According to harmonic transition-state theory on RPBE//rev-vdW-DF2, the decomposition of surface-bound RuOF<sub>4</sub> to surface-bound RuOF<sub>3</sub> and F on Ru(0001) with 4.9 coadsorbed C<sub>2</sub>H<sub>5</sub> per nm² (simulation cell of 1.02 nm² in the surface plane) (remark: the layer has a lower arrangement that the search missed; the layer rearranges into a higher form than its reference, and a lower one may exist; the search may have missed a lower arrangement of the layer; the barrier may be far too high, as the top wasn't joined to the reactant; any barrier to entering the layer is left out; no saddle, as the path falls straight to the products; may be too fast, as any rise to the separated fragments isn't counted) has a log10 of the reaction probability per collision from the gas (300 °C, if the layer doesn't block it) of 0.0.
At the r2SCAN ΔSCF on r2SCAN+rVV10 geometries level, a surface Ta atom (bonded to 10 Ta, and to Cl and Al of the adsorbate; 0.1 Å above the adsorbate-free surface's top heavy atom; one of 2 alike) beside the adsorbed product of the step AlCl3 → AlCl2* + Cl* on bare Ta(110) (coverage 0.81 per nm²) (remark: its lab check passed, but had no case like this; the product may have lower forms) shows a core-level Ta 4f7/2 binding energy (from the Fermi level, calibrated to one measured line) of 22.08 eV, a core-level Ta 4f7/2 binding-energy shift (relative to the substrate's own line) of 0.51 eV, an initial-state part of the Ta 4f7/2 shift (relative to the substrate's own line) of 0.60 eV and a final-state (screening) part of the Ta 4f7/2 shift (relative to the substrate's own line) of -0.09 eV.
According to rev-vdW-DF2, the band of the symmetric C-H stretch of CH3 bonded to Si (3 modes per cell) at the reacting site after the step SiMe3(NMe2) → SiMe3* + NMe2* on bare (110) facet of GaAs (lateral cell size 1.4 nm²) (remark: the product may have lower forms) has a mean length of the stretching bonds of 1.103 Å.
According to DFT (r2SCAN), an In atom (bonded to 6 O; 3.58 Å from the defect) at an O vacancy with one H 3.0 Å away (charge -1; as H on metal; the missing O was bonded to 1 In, 1 Ga and 1 Zn; the metals nearest to the vacant site are Zn at 1.6 Å, In at 2.0 Å, Ga at 2.5 Å, Zn at 3.1 Å and Zn at 3.5 Å) in amorphous InGaZnO4 (cooled at 270 K/ps) (remark: such values missed their lab check, which had only other elements; a learned potential made the glass; it may ionize in a larger cell; metals trap two of the electrons, and in HSE06 such forms are almost never as stable as charge +1; includes a lasting rearrangement of the glass) has a quadrupole coupling C_Q of ¹¹⁵In of 314 MHz and a field-gradient asymmetry η of 0.35.
According to RPBE//rev-vdW-DF2, the reaction HCO* → CO* + H* on Al-terminated NiAl(100) (remark: not checked against measurements) has a reaction energy (each species adsorbed separately) of 0.67 eV.
According to DD-r2SCAN, Mn on Al's site in wurtzite AlN (P63mc) (net spin 3 μB at charge +1 and 4 μB at charge 0) (remark: such values missed their lab check) has a relaxation energy (charge +1, from the geometry of charge 0) of 0.73 eV, a Huang Rhys factor (charge +1, from the geometry of charge 0) of 9.3, an effective phonon energy (charge +1, along the +1/0 configuration coordinate) of 70 meV, a relaxation energy (charge 0, from the geometry of charge +1) of 0.86 eV, a Huang Rhys factor (charge 0, from the geometry of charge +1) of 11 and an effective phonon energy (charge 0, along the +1/0 configuration coordinate) of 73 meV.
According to r2SCAN molecular dynamics, one impact of a neutral 5 eV H atom on reconstructed β-Si<sub>3</sub>N<sub>4</sub>(0001) surface, free of adsorbates (along the normal, targeting a point 0.1 Å from the highest Si, on a line 0.10 Å from Si 0.6 Å below the top and 1.66 Å from N at the top, slab at 0 K) (remark: not checked against measurements; one trajectory, not a mean) has a number of the slab's bonds left broken of 0.00.
At the HSE06-D3(BJ)//r2SCAN+rVV10 level, the etch step (*Ge)2(*GeH)Ge(SH) + HBr(g) → (*Ge)2(*GeH)GeBr + H2S(g) (HBr replacing SH) on SH/H-terminated Ge(100)-(2×1) (one of each per dimer, all SH on one side of the row) (at the Ge that loses its 2.27 Å bond, starting from S at 2.27 Å and Ge at 2.45, 2.46, 2.51 Å, 1.28 nm² surface cell) (remark: not checked against measurements) shows an adsorption energy before reaction (negative if bound) of -0.44 eV, a reaction energy (from the separated reactants to the separated products) of -0.38 eV, a reaction energy (from the separated reactants to the adsorbed products, before desorption) of -0.64 eV and a desorption energy of the gaseous product of 0.26 eV.
According to RPBE, an O vacancy near the HfO<sub>2</sub>/SiO<sub>2</sub>/Si<sub>0.75</sub>Ge<sub>0.25</sub>(001) interface (Si<sub>0.75</sub>Ge<sub>0.25</sub> strained to Si) (1.2 Å into the amorphous SiO2 from interface 1, the upper (001) face of Si0.75Ge0.25 against SiO2, total charge 0, reaction: Si-Si + H2O → Si-OH + H-Si) (remark: one path at one site in one model; may include a change elsewhere in the stack; not checked against measurements) has a forward barrier of 1.04 eV, a reverse barrier of 2.24 eV and a reaction energy (final less initial state) of -1.20 eV.
According to optB88-vdW on rev-vdW-DF2 geometries, an ordered monolayer of the thiol C10H5F17S (R-SH → RS* + ½ H2, R = 1H,1H,2H,2H-perfluorodecyl) on bare θ-TaN(0001), Ta termination (remark: this kind of calculation missed its lab check) has a packing density with the lowest energy per molecule (out of 2.69, 3.36 and 3.84) of 3.84 molecules/nm².
According to HSE06 on r2SCAN geometries, a Ga atom (bonded to 5 O; 3.24 Å from the defect) at an O vacancy holding two H (charge +2; as one H on metal and a hydroxyl; the missing O was bonded to 3 Ga; nearest metals Ga at 1.8 Å, Ga at 1.9 Å, Ga at 2.3 Å, Ga at 3.0 Å and Ga at 3.7 Å) in amorphous Ga2O3 (remark: such values missed their lab check; a learned potential made the glass) has a quadrupole coupling C_Q of ⁷¹Ga of 8.2 MHz.
At the RPBE//rev-vdW-DF2 level, the surface reaction AlCl<sub>2</sub>_ads → AlCl_ads + Cl_ads on single-crystal Rh(100) (remark: this method puts whole depositions too far uphill) shows a reaction energy (each species adsorbed separately) of -0.45 eV.
According to harmonic transition-state theory on rev-vdW-DF2, the loss of one Cl atom from adsorbed Hf(NH)Cl<sub>2</sub> to the Hf/N-terminated HfN(100) surface, leaving Hf(NH)Cl* and Cl* (remark: this method missed its lab check on barriers) has a log10 of the forward rate constant in s⁻¹ (200 °C) of 7.5, a log10 of the forward rate constant in s⁻¹ (300 °C) of 8.4, a log10 of the forward rate constant in s⁻¹ (400 °C) of 9.0 and a log10 of the backward rate constant in s⁻¹ (300 °C, per site at unit coverages) of 7.6.
According to r2SCAN + transition-state theory, V_O in a-In-Ga-Zn-O (In:Ga:Zn = 5:1:6) (averaged over sites) (remark: a learned potential made the glass; not checked against measurements; leaves out hops that are too fast for the theory, which lowers the mean) has a log10 of the lowest-barrier hop's rate per second (charge +2, the vacancy moves, at 250 °C) of 8.1 and a log10 of the lowest-barrier hop's rate per second (charge +2, the vacancy moves, at 400 °C) of 9.2.
At the ωB97M-V/SMD//B3LYP-D4 level, the aqueous cleavage of the Ti-O bond of Ti(OH)3-OTi(OH)3 (a cluster model of TiO2) by HF2⁻ (2 further explicit waters, etchant at 1 mol/L, a path on which the metal first binds the new group) (remark: this method missed its lab check; includes the metal's uptake of water; the metal may hold too few waters; forms with a further bridge, which can be much lower, were left out) shows a Gibbs energy of the product complex relative to the separated reactants (25 °C) of -30.3 kJ/mol.
At the LAK on r2SCAN geometries level, a Ga atom (bonded to 4 O; 3.91 Å from the defect) at interstitial H (charge -1; as H on metal; nearest metals Zn at 1.6 Å, Ga at 2.1 Å, Ga at 2.4 Å, Zn at 3.0 Å and Zn at 3.1 Å) in amorphous oxide of Ga and Zn in the atomic ratio 1:1 (remark: such values missed their lab check; a learned potential made the glass; usually not the lowest form at this charge; the sign means little, as η is near 1) shows a quadrupole coupling C_Q of ⁷¹Ga of 9.7 MHz.
At the DLPNO-CCSD(T)/CBS//B3LYP-D4 plus ωB97M-V/SMD solvation with no outer waters and a literature proton hydration energy level, the conversion of [GaF<sub>3</sub>(H<sub>2</sub>O)<sub>3</sub>] to [GaF<sub>3</sub>(OH)(H<sub>2</sub>O)]⁻ in water by H⁺ dissociation coupled with H<sub>2</sub>O elimination (remark: the same calculation in ωB97M-V/SMD missed its lab check; the method's mean absolute error on like measurements is 4.4 log units) shows a pKa at 25 °C of 2.1.
According to HSE06 on r2SCAN geometries, an In atom (with a share of the trapped electrons; neighbours O at 2.08, 2.25 and 2.37 Å; nearest metal Zn at 2.81 Å; 2.73 Å from the defect) at interstitial H (charge -1; as a hydroxyl; nearest metals In at 2.3 Å, Zn at 2.5 Å, In at 2.5 Å, In at 2.7 Å and Zn at 3.0 Å) in amorphous mixed oxide of indium, gallium and zinc in the atomic proportions 5:1:3 (remark: such values missed their lab check, which had only other elements; a learned potential made the glass; metals trap two of the electrons, and in HSE06 such forms are almost never as stable as charge +1; includes a lasting rearrangement of the glass) has a quadrupole coupling C_Q of ¹¹⁵In of -394 MHz and a field-gradient asymmetry η of 0.41.
At the HISS level, a nearest-neighbor Cl<sub>C</sub>–H<sub>i</sub> pair in 4H-SiC (#186) (at the k site of the C sublattice, magnetization 1 μB (charge state +1) and 0 μB (charge state 0), metastable geometry in charge state 0) (remark: depends on the cell's size) shows a mass-weighted displacement ΔQ between the charge states (+1/0) of 1.10 amu^½ Å and a largest displacement of an atom between the charge states (+1/0) of 0.14 Å.
According to CCSD(T)//ωB97X-D3(BJ), the gas-phase dissociative electron attachment e⁻ + Y(tBu)Cl<sub>2</sub> → YCl<sub>2</sub> + tBu⁻ (remark: not checked against measurements) has a thermochemical threshold energy at 0 K of 2.61 eV.
At the r2SCAN with semicore states level, a Ga atom (bonded to 5 O at 1.86 to 2.33 Å) in amorphous mixed oxide of indium, gallium and zinc in the atomic proportions 2:1:2 (quenched, defect-free, sample ID 5) (remark: such values missed their lab check; a learned potential made the glass; the sign means little, as η is near 1) shows a quadrupole coupling C_Q of ⁷¹Ga of 16.4 MHz.
At the r2SCAN+rVV10 level, Cu_6 on Cl-terminated Si(100)-(2×1), one Cl per dimer atom (lowest-energy isomer identified, without surface reaction) (remark: this method missed its lab check; an atom lies within the surface; includes the cost of raising sunken adatoms to the surface; a larger cell may hold a lower, longer shape; rests on an intact structure that is metastable against reacting with the surface) shows a binding energy per atom against isolated adatoms (positive if bound) of 0.55 eV and an energy to detach one atom as an isolated adatom of 0.59 eV.
At the rev-vdW-DF2 level, an adlayer of CoCp on Co/Si-terminated CoSi2(110) (simulation cell of 1.62 nm² in the surface plane) (remark: a forced packing, past saturation) shows a work function (4.9 per nm²) of 4.52 eV and a mean Bader charge per adsorbate (4.9 per nm²) of -0.21 e.
At the HSE06+D3(BJ) level, a selenium vacancy near the interface of amorphous Al<sub>2</sub>O<sub>3</sub> on monolayer WSe<sub>2</sub> (1.5 Å deep in single-layer WSe<sub>2</sub> (interface 2), W-coordinated site, CN = 3) (remark: one site in one model) shows a net spin moment (charge state -2) of 0.00 μB and a shortest distance across the vacancy, W-W (charge state -2) of 2.81 Å.
According to DFT (r2SCAN), a Ga atom (bonded to 5 O; 3.48 Å from the defect) at an O vacancy with one H 2.1 Å away (charge -1; as H on metal; the missing O was bonded to 3 Ga; the metals nearest to the vacant site are Ga at 1.5 Å, Ga at 1.7 Å, Ga at 2.5 Å, Ga at 3.5 Å and Zn at 3.5 Å) in amorphous Ga-Zn oxide (Ga:Zn = 5:1) (remark: such values missed their lab check; a learned potential made the glass; metals trap two of the electrons) has a quadrupole coupling C_Q of ⁷¹Ga of 15.5 MHz and a field-gradient asymmetry η of 0.46.
According to DFT (PBEsol), a random distribution of interstitial oxygen in Mo<sub>3</sub>Al (#223) (c = 12.0/100 per lattice site) has a typical distance from O to the nearest O of 2.88 Å, a typical distance from O to the nearest Al of 1.80 Å, a typical distance from O to the nearest Mo of 2.01 Å, a typical distance from Al to the nearest Al of 4.10 Å, a typical distance from Al to the nearest Mo of 2.65 Å and a typical distance from Mo to the nearest Mo of 2.46 Å.
According to RPBE on rescaled r2SCAN geometries, a free-standing 1.06 nm thick (110) film of AuAl2 (Fm-3m) (5 atomic layers, 300 K, current along [001]) (remark: not checked against measurements) has a ballistic conductance per width (Fermi level shifted by -0.2 eV) of 9.90 G₀/nm, a ballistic conductance per width (Fermi level shifted by -0.1 eV) of 9.82 G₀/nm, a ballistic conductance per width (Fermi level shifted by +0.1 eV) of 8.52 G₀/nm and a ballistic conductance per width (Fermi level shifted by +0.2 eV) of 7.88 G₀/nm.
According to optB88-vdW//rev-vdW-DF2, the β-Mo<sub>2</sub>N(001) surface reaction Mo(NH<sub>2</sub>)Br<sub>3</sub>(ad) + H(ad) → Mo(NH<sub>2</sub>)Br<sub>2</sub>(ad) + HBr(ad) (Mo/N termination) (remark: the same calculation in rev-vdW-DF2 missed its lab check; the path's real top is probably higher; only an estimate, as no saddle converged) has an activation barrier from the separately adsorbed reactants of 2.41 eV.
At the DFT (r2SCAN) level, F on O's site next to Sn on Si's site in alpha-quartz SiO2 (P3221) (net spin 1 μB at charge 0 and 0 μB at charge -1, in a metastable form at charge 0) (remark: it has rearranged away from the named sites; such values missed their lab check) shows a relaxation energy (charge 0, from the geometry of charge -1) of 1.32 eV and a relaxation energy (charge -1, from the geometry of charge 0) of 1.50 eV.
According to RPBE//rev-vdW-DF2, the reaction CoCp2* → Co(cyclo[CCHCHCHCH])(Cp)* + H* on Co/Si-terminated CoSi(100) precovered with 6.4 Cl per nm² (1.56 nm² cell) (remark: any barrier to entering the layer is left out) has an energy of the transition state relative to the gas-phase reactant of 0.57 eV.
According to r2SCAN+rVV10, a short-circuited metal-insulator-metal stack (metal: Pt(111), insulator: wurtzite Al<sub>0.67</sub>Sc<sub>0.33</sub>N(0001)) (8 cation planes thick, ordered alloy with zigzag chains of the rarer cation, fcc Pt strained to fit the film, abrupt single-domain model, with Ru in place of the metal of the electrode's first plane at its top interface, polarized toward the top interface, planes counted from the interface that the polarization points away from) (remark: not checked against measurements) has a mean cation Bader charge in cation plane 1 of 2.23 e, a mean cation Bader charge in cation plane 2 of 2.23 e, a mean cation Bader charge in cation plane 3 of 2.23 e, a mean cation Bader charge in cation plane 4 of 2.23 e, a mean cation Bader charge in cation plane 5 of 2.23 e and a mean cation Bader charge in cation plane 6 of 2.23 e.
According to optB86b-vdW on r2SCAN geometries, dissolved Rh in TaSi2 (P6222) (rich limits set by the pure elements or spontaneous vacancies, ignoring other compounds) (remark: the same calculation in r2SCAN missed its lab check) has an equilibrium activation energy of diffusion by Si vacancies, from its most stable site (Ta-rich) of 1.90 eV and an equilibrium activation energy of diffusion by Si vacancies, from its most stable site (Si-rich) of 3.62 eV.